orthorhombic In3AlNSb3 (Amm2, #38); r2SCAN; V/N: 28.1 A^3/atom
tetragonal TiZn2Si (P4/mmm, #123), ε_biax = -2% in the (001) plane; HSEsol; lowest Γ-point phonon frequency excluding acoustic modes (imaginary reported as negative): 163.1 cm^-1
rhombohedral Cd5Sn3Se8 (R-3m, #166); PBEsol; D(E) averaged from about 0.4 eV below to about 0.4 eV above EF: 0.152 states/eV per atom
cubic HfPtNiZn (F-43m, #216); HSE06; calculated band gap: 0.00 eV
C15 NbCr2 (Fd-3m, #227); SG4; lowest Γ-point phonon frequency excluding acoustic modes (imaginary reported as negative): 197.6 cm^-1
tetragonal TiAu2 (I4/mmm, #139), ε_biax = +2.4% in the (100) plane; PBEsol+DMFT; max. long-lived d moment (PM state): 0.441 μ_B; highest instantaneous on-site magnetic moment of the d electrons: 1.690 μ_B; effective mass enhancement: 1.510
orthorhombic Mn2Co3Al (Cmmm, #65), ε_biax = +2.25% in the (100) plane; HSE06; D(E) averaged from about 0.2 eV below to about 0.2 eV above EF: 0.404 states/eV per atom; spin polarization near EF: -30.40 %; maximum site-projected spin moment: 3.946 μ_B; energy difference ΔE with respect to the unstrained lattice: 7.634 meV/atom; mean in-plane stress (negative in compression): 3.679 GPa
monoclinic Ca2Ge4AsP3 (Pm, #6), [010]–[001] shear strain: +4.5%; rev-vdW-DF2; D(E) averaged from about 0.2 eV below to about 0.2 eV above EF: 0.063 states/eV per atom; energy difference ΔE with respect to the unstrained lattice: 7.919 meV/atom; τ: 2.559 GPa
Co2As2O7 (C2/m), at 15 GPa; mBEEF (remark: doubtful: the cell isn't fully relaxed); calculated band gap: 1.24 eV
monoclinic Mg3SSeTe (Cm, #8); mBEEF; V/N: 27.1 A^3/atom
hexagonal CaVB4 (P6/mmm, #191), using the CaNbB4 cell parameters; r2SCAN+rVV10; calculated band gap: 0.00 eV
Pb3Ge5 (Amm2), +0.75% biaxial strain in the (010) plane; PBEsol; D(E) averaged from about 0.2 eV below to about 0.2 eV above EF: 0.224 states/eV per atom; energy difference ΔE with respect to the unstrained lattice: 0.697 meV/atom; mean in-plane stress (negative in compression): 0.406 GPa
rhombohedral Mg2CdHg4S7 (R3m, #160), ε_biax = +1.5% in the (0001) plane; r2SCAN; lowest Γ-point phonon frequency excluding acoustic modes (imaginary reported as negative): 17.27 cm^-1
trigonal BaMnWO6 (P312, #149), uniaxially strained by +2% along [11-20]; CHGNet 0.3.0 (machine-learned potential); V/N: 15.2 A^3/atom
orthorhombic SrSiO3 (P2_12_12_1, #19), using the BaSiO3 cell parameters; r2SCAN; lowest Γ-point phonon frequency excluding acoustic modes (imaginary reported as negative): 51.43 cm^-1; average high-frequency dielectric constant: 2.582; long-wavelength refractive index n∞ averaged over polarisation directions: 1.607 [experimental value: unstrained SrSiO3 (monoclinic): refractive index = 1.637 (at 589 nm, larger of two listed indices)]
orthorhombic MgIn2O4 (Cmcm, #63); LDA (remark: doubtful: it includes the strain energy of another functional's geometry); E_form: -2.25 eV atom⁻¹